First-principles data

Calculations on the gas-phase dissociation GeCl(OMe)⁺ → GeCl + OCH3⁺ (rearranged) with ωB97M-V//ωB97X-D3(BJ) (remark: not checked against measurements) yield an E_diss at 0 K of 1.35 eV.
Calculations on RuF3(OH)⁺ → F⁺ + RuF2(OH) in the gas phase with ωB97M-V//ωB97X-D3(BJ) (remark: not checked against measurements) yield an E_diss at 0 K of 10.20 eV.
Calculations on Cl atom loss from gas-phase MoCl(CO)2⁻ to give Mo(CO)2⁻ with ωB97M-V//ωB97X-D3(BJ) (remark: not checked against measurements; unsure, as CCSD(T) disagrees) yield an E_diss at 0 K of 5.65 eV.
With ωB97M-V//ωB97X-D3(BJ), we obtain for the gas-phase dissociation VO2Br⁺ → VOBr⁺ + O (remark: not checked against measurements; unsure, as CCSD(T) disagrees) an E_diss at 0 K of 3.08 eV.
With ωB97M-V//ωB97X-D3(BJ), we obtain for the gas-phase dissociation ScMe2(OH)⁺ → ScMe(OH) + CH3⁺ (remark: not checked against measurements) an E_diss at 0 K of 4.55 eV.
Calculations on the gas-phase dissociation Sn(allyl)Me3⁻ → SnMe3⁻ + allyl with ωB97M-V//ωB97X-D3(BJ) (remark: not checked against measurements; the ion is at best metastable) yield an E_diss at 0 K of 0.27 eV.
Calculations on the gas-phase dissociation YMe⁺ → Y + CH3⁺ with ωB97M-V//ωB97X-D3(BJ) (remark: not checked against measurements; an atom's spin-orbit lowering may be too small) yield an E_diss at 0 K of 6.40 eV.
With ωB97M-V//ωB97X-D3(BJ), we obtain for the gas-phase dissociation guan⁻ → (CH3)2CHNCNCH(CH3)2⁻ + NMe2 (parent molecule: the neutral radical of the N,N'-diisopropyl-2-dimethylamidoguanidinato ligand) (remark: not checked against measurements) an E_diss at 0 K of 3.25 eV.